Simulation summary

compound, theory, remark, "log10 k_b (s⁻¹ per site, unit coverages) at 300 °C"
hydrogen transfer from adsorbed CH2NH2 to the Si-terminated (10-11) surface of hexagonal MoSi2 to form adsorbed CHNH2, harmonic transition-state theory on r²SCAN+rVV10//rev-vdW-DF2, the same calculation in rev-vdW-DF2 missed its lab check on barriers, 6.9
"loss of one H atom from adsorbed HCO to the Ru(10-15) surface, leaving CO* and H*", harmonic transition-state theory on RPBE//rev-vdW-DF2, -, 5.6
AlH3Cl(a) + MoO2Cl(a) → MoHO2Cl(a) + AlH2Cl(a) on a Mo(110) surface, harmonic transition-state theory on RPBE//rev-vdW-DF2, "the barrier may be far too high, as the path may not begin at the reactant's lowest pose; the path may not begin at the reactant's pose; only an estimate, as no saddle converged", -0.7